- amorphous indium zinc oxide with an atomic In:Zn ratio of 1:3, metal atom (of those within 4 Å) whose 1s level changes most at interstitial H (charge +1): r²SCAN ΔSCF (remark: not checked against measurements; a learned potential made the glass; without the cell's charged background, about 0.2 eV higher per unit of positive charge; some sites include a lasting rearrangement of the glass) min. ΔBE(Zn 2p) (25 Zn sites, vs. mean Zn BE of the defect-free film) -0.33 eV, highest Zn 2p core-level shift among 25 Zn sites, relative to the mean Zn 2p binding energy of the defect-free film 0.96 eV, mean Zn 2p core-level binding-energy shift over the 5 sites bonded to 3 O (relative to the Zn mean in the defect-free film) 0.58 eV, mean Zn 2p core-level binding-energy shift over the 20 sites bonded to 4 O (relative to the Zn mean in the defect-free film) 0.15 eV
- melt-quenched amorphous InGaZnO4 (quench rate 270 K/ps), metal with a share of the trapped electrons at an O vacancy holding one H (charge -1; with two electrons trapped on metals): LAK ΔSCF on r²SCAN geometries (remark: not checked against measurements; a learned potential made the glass; without the cell's charged background, about 0.2 eV higher per unit of positive charge; most sites may ionize in a larger cell; most sites include a lasting rearrangement of the glass; most sites are probably less stable than at charge +1) ΔE_B(Zn 2p) relative to the Zn average in the defect-free film (mean of 11 sites where the atom is Zn) -0.09 eV, min. ΔBE(Zn 2p) (11 Zn sites, vs. mean Zn BE of the defect-free film) -1.23 eV, highest Zn 2p core-level shift among 11 Zn sites, relative to the mean Zn 2p binding energy of the defect-free film 0.51 eV